{"formula": "(110)-oriented C15 YCo2 surface", "case": "terminated by half a layer of Co over YCo", "xc": "DFT-r2SCAN", "electron work function [eV]": 3.5}
{"formula": "UIBrF", "sg": "R3m, rhombohedral", "xc": "DFT-HSE06", "calculated single-layer band gap [eV]": 2.26}
{"formula": "AlN", "sg": "P63mc", "case": "Si migration by the interstitial mechanism, wurtzite, charge 0", "xc": "DFT-r2SCAN", "migration barrier in the (0 0 1) plane [eV]": 0.70, "upper-bound migration barrier for 3D percolation [eV]": 1.46}
{"formula": "Sr2Si2Se5", "sg": "P21/c, monoclinic", "case": "chlorine substitutional on selenium (Cl_Se), 4e site at (0.33, 0.51, 0.29), most favorable growth conditions for the defect", "xc": "r²SCAN+rVV10 with HSE06 band edges", "formation energy (charge +1, Fermi level at VBM) [eV]": -0.93, "formation energy (charge -1, Fermi level at VBM) [eV]": 3.82}
{"formula": "(10-11)-oriented Er5Ge3C surface", "sg": "P63/mcm, hexagonal", "case": "terminated by Er over ErGe and, on the other side, terminated by C over Er", "xc": "DFT-r2SCAN", "mean surface energy γ [J/m^2]": 1.27, "mean surface stress (fxx + fyy)/2 (tension positive) [N/m]": 0.8}
{"formula": "β-silicon carbide", "case": "oxygen substitutional on carbon paired with an oxygen substitutional on carbon (O_C–O_C)", "xc": "DFT-HSE06", "ε(4+/2+) − Ev [eV]": 0.72, "Ec − ε(4+/2+) [eV]": 1.51}
{"formula": "(01-1)-oriented La4Cu6MnS10 surface", "sg": "P-1, triclinic", "case": "terminated by Cu over S", "xc": "DFT-r2SCAN", "m_loc of the uppermost Mn sites [μ_B]": 4.25}
{"formula": "RbAg3S2", "sg": "C2/m, monoclinic", "case": "fluorine substitutional on sulfur (F_S), most favourable growth environment for this defect, position 4i, (x, y, z) = (0.2, 0, 0.7)", "xc": "r²SCAN with HSE06 band edges", "formation energy (charge +1, Fermi level at VBM) [eV]": 0.94, "formation energy (charge 0, Fermi level at VBM) [eV]": 1.68, "formation energy (charge -1, Fermi level at VBM) [eV]": 2.18}
{"formula": "strontium thioaluminate (SrAl2S4)", "sg": "Fddd, orthorhombic", "case": "hydrogen interstitial (H_i)", "xc": "DFT-HSE06", "ε(+/-) − Ev [eV]": 2.46, "Ec − ε(+/-) [eV]": 2.35}
{"formula": "C26H22Bi2Br6S4", "sg": "P-1", "case": "(-113) surface, ending in Br (out of H4Br) over H, H2S, 4 H (out of H4Br) and 2 C, from the bulk band edges", "xc": "r²SCAN+rVV10", "ionization potential [eV]": 5.8}
{"formula": "ZnSiSb2", "sg": "I-42d, tetragonal", "case": "aluminum substitutional on zinc (Al_Zn)", "xc": "r²SCAN+rVV10 with HSE06 band edges", "ε(+/0) − Ev [eV]": 1.16, "Ec − ε(+/0) [eV]": 0.01}
{"formula": "orthorhombic perovskite yttrium scandate", "case": "yttrium vacancy (V_Y)", "xc": "r²SCAN with HSE06 band edges", "free-to-bound emission linewidth at 300 K (electron capture in charge state -2) [eV]": 0.67}